Formula	Space group	Case	Method	Result
tetragonal K5CoO2S	#123	-	r²SCAN+rVV10	computed band gap 0.8 eV
monoclinic Fe3CrO6	#7	transition: Néel	PBE force theorem, Monte Carlo	antiferromagnetic ordering temperature T_N (force theorem) 1169 K
rhombohedral MoF3	#167	-	PBE, unrelaxed	PBE maximum altermagnetic splitting ΔE_max 0.04 eV; maximum local magnetic moment (PBE) 1.63 μB
PbCl2-type EuCl2	-	-	DFT (r2SCAN)	max. atomic moment 6.89 μB; net magnetization 1.08 T; energetic preference for ferromagnetism over the lowest-lying alternative ordering 2 meV per magnetic atom
triclinic Fe2Al3S7	#1	-	r²SCAN+rVV10	magnetic moment 0.1 Bohr magnetons per atom
trigonal Be4Ti4N7	#164	-	DFT (r2SCAN)	magnetic moment 0.0 Bohr magnetons per atom
cubic Th8C	#225	-	r²SCAN+rVV10	volume 29 Å³/atom
rhombohedral KBiO3	#148	-	DFT (PBE)	ρ 5.49 g/cm^3; signed distance to the hull of all other phases (positive above) -59 meV per atom; cohesive energy per atom 3.72 eV atom⁻¹